LDA (VWN) gives tetragonal HfFe2In (P4/mmm, no. 123) (at the lattice parameters of TiFe2In) a DOS near E_F (about ±0.2 eV) of 1.143 states/eV per atom, a ⟨v_F⟩ of 1.799 10⁵ m/s, a near-E_F spin polarization of -60.64 % and a max. atomic spin moment m_s of 0.456 Bohr magnetons.
r2SCAN+D3(BJ) predicts that C2N2O3 (Pnma) has an average volume per atom of 13.8 Å³/atom.
DFT-LDA predicts that tetragonal Ge2Hg2STe3 (P4/mmm, no. 123) (at the lattice parameters of Ge2Sn2STe3) has a DOS near E_F (about ±0.2 eV) of 0.303 states/eV per atom.
DFT (PBEsol) predicts that rhombohedral TbInS2 (R-3m, no. 166) has an average volume per atom of 24.5 Å³/atom.
SevenNet-l3i5+D3(BJ) (machine-learned potential) predicts that Xe (Im-3m) has an E − E_fcc of 8.24 meV/atom.
HISS gives monoclinic WO3 (P21/c) (+4.5% shear strain between [010] and [001]) an electron effective mass m* of 0.44 m₀. In the lab, unstrained WO3 (P21/c) shows an electron mass of 0.9 m_e (298 K, approximate value).
DFT (PBEsol) gives orthorhombic FeCoMn (Pnma, no. 62) a DOS near E_F (about ±0.4 eV) of 1.221 states/eV per atom.
SevenNet-l3i5 (machine-learned potential) gives Mg5HgSe3Te3 (P3m1) a softest optical mode frequency at q = 0 (negative if unstable) of 20.90 1/cm.
r2SCAN meta-GGA gives trigonal GaAl2As3 (P3m1, no. 156) a theoretical band gap of 1.50 eV.
SevenNet-l3i5 (machine-learned potential) gives AgFe2SbTe4 (I-42m) (remark: not the ground state; doubtful: it relaxed to a cell whose proportions differ from the given one's by over 8%) a bulk modulus B of 39 GPa.
r2SCAN+D3(BJ) predicts that cubic krypton (Fm-3m, no. 225) (+3% (111) biaxial strain, out-of-plane dimension fixed) (remark: doubtful) has a hole effective mass m_h* harmonically averaged over directions of 2.253 m₀.
r2SCAN meta-GGA gives orthorhombic ScZr2Au3Al3 (Amm2, no. 38) (+2% (001) biaxial strain) a largest Zr–ligand distance in the first coordination shell of 3.575 Å and an ε_zz (z normal to the (001) plane) of -1.854 %.